Simulation summary

ZrCu2Si2 (1 0 0) surface (I4/mmm), 7.4 Å thin film by HSE06 → density of states within about 0.2 eV of the Fermi energy 0.442 states/eV per atom
Zr2Ni2Au (P4/mbm) by PBEsol → density of states within about 0.2 eV of the Fermi energy 0.637 states/eV per atom, VRH shear modulus G 70.78 GPa, Hill-averaged Young's modulus 186.1 GPa, C11 265.9 GPa, C12 114.6 GPa, C13 128.2 GPa